1. SiO2(101) surface in the α-cristobalite phase with a silanol number of 4.9 OH/nm² (single silanols), etch step (*O)3Si(OCH3) + HF(g) + H2O(g) → (*O)2SiF(OCH3) + *OH + H2O(g) (HF breaking the Si-O back bond, with H2O as the proton's relay), 1.63 nm² surface cell: HSE06-D3(BJ)//r2SCAN+rVV10 (remark: r2SCAN+rVV10 missed its lab check on barriers; the product is barely a minimum) reverse barrier (from the adsorbed products) 0.02 eV
2. dangling bond on a Ga atom back-bonded to two As and one O, near the interface between Al2O3 and In0.5Ga0.5As(001) terminated by cations, 0.5 Å into the In0.5Ga0.5As from interface 2, the lower cation-terminated (001) face of In0.5Ga0.5As against Al2O3, total charge 0, reaction: Ga-H + H′2 → Ga-H′ + HH′: r2SCAN+rVV10 (remark: one path at one site in one model; not checked against measurements) reverse barrier 0.71 eV
3. (0001) surface of β-Si3N4 covered by 6.0 NH2 and 6.0 NH per nm², reaction N-H* + SiMe3(NEt2) → N-SiMe3* + HNEt2 (first ligand exchange), 1.50 nm² surface cell: RPBE//r2SCAN+rVV10 (remark: r2SCAN+rVV10 missed its lab check on barriers; a higher saddle may lie on the way; the by-product is still bonded) reverse barrier (from the adsorbed products) -0.07 eV
4. regular Ge-O bond near the interface of GeO2 on Ge(001), 1.4 Å into the amorphous GeO2 from interface 1, total charge 0, reaction: Ge-O + HF → Ge-F + H-O: HSE (remark: one path at one site in one model; may include a change elsewhere in the stack; not checked against measurements) reverse barrier 0.62 eV